Lu2NiSi6 in No. 12, (221) surface plane, no spin | r2SCAN | work function φ: 4.16 eV
NbRh in No. 123, (112) surface plane | r2SCAN | work function φ: 3.86 eV
Pt4Si in Cmmm, (111) surface | r2SCAN | work function φ: 5.21 eV
Ti3VO6 in R-3, (01-18) surface | r2SCAN | work function φ: 3.69 eV
TaNi4Pb in P4/nmm, (001) surface, no spin | r2SCAN | work function φ: 4.39 eV
Hf2Zr3N4 in P-3m1, (10-14) surface | r2SCAN | work function φ: 2.55 eV
TiTa2N2 in R-3m, (01-15) surface | r2SCAN | work function φ: 3.51 eV
MgNi2Ga in Fm-3m, (210) surface, no spin | r2SCAN | work function φ: 3.91 eV
SrNi2Ge2 in No. 139, (102) surface plane, no spin | PBEsol | work function φ: 3.89 eV
ordered HfRu2Sn0.5Ge0.5 in No. 123, (112) surface plane | r2SCAN | work function φ: 4.25 eV
HfRe in No. 221, (310) surface plane | r2SCAN | work function φ: 3.70 eV
Sm3Er2Pt2Pb in No. 121, (001) surface plane | r2SCAN | work function φ: 3.99 eV
Fe7Co2 in P-3m1, (11-20) surface | r2SCAN | work function φ: 4.90 eV
TlHf2S4 in No. 62, (100) surface plane | r2SCAN | work function φ: 3.53 eV
Mn2AlC in No. 194, (10-12) surface plane | r2SCAN | work function φ: 4.29 eV
Hf2PdN in P4/nmm, (112) surface | r2SCAN | work function φ: 3.57 eV
Zr3Si in P42/n, (100) surface | r2SCAN | work function φ: 3.49 eV
LaTiN2 in No. 129, (102) surface plane | PBEsol | work function φ: 3.62 eV
Hf3Ni4Si4 in No. 71, (121) surface plane, no spin | r2SCAN | work function φ: 4.43 eV
NaPt2Al in Cmcm, (170) surface | r2SCAN+rVV10 | work function φ: 3.80 eV
Y6Hf12Ga4N9 in No. 12, (11-1) surface plane | r2SCAN | work function φ: 3.10 eV
ScHf5N4 in No. 12, (201) surface plane | r2SCAN | work function φ: 3.99 eV
Cu9O10 in No. 2, (001) surface plane | r2SCAN+U+rVV10 | work function φ: 6.55 eV
MgZrAl2 in No. 123, (111) surface plane | r2SCAN | work function φ: 4.26 eV